ωB97M-V//ωB97X-D3(BJ) predicts that gaseous ZnEt(SMe) (name: ethyl(methanethiolato)zinc) has a Zn 4s weight in the excess-electron MO of the relaxed anion of 41 %, a C 2p weight in the excess-electron MO of the relaxed anion of 11 %, a S 3p weight in the excess-electron MO of the relaxed anion of 7 %, a C 2s weight in the excess-electron MO of the relaxed anion of 4 %, a fraction of the relaxed anion's excess-electron orbital outside the occupied free-atom shells of 33 % and an rms radius of the added electron's orbital at the anion equilibrium geometry of 2.4 angstrom.
hybrid DFT (HSE06) predicts that a La-on-Si substitution in sinoite (Si₂ON₂) (with the pure elements as reservoirs) (remark: a hybrid suits this metal reservoir poorly; not checked against measurements) has a formation energy ΔE_f with the Fermi level at the center of the bandgap of 2.74 eV, a lowest-formation-energy charge state at midgap of -1 e, a ΔE_f(q = 0) with the Fermi energy at the VBM of 4.13 eV, a ΔE_f(q = -1) with the Fermi energy at the VBM of 6.03 eV and a ΔE_f(q = -3) with the Fermi energy at the VBM of 18.29 eV.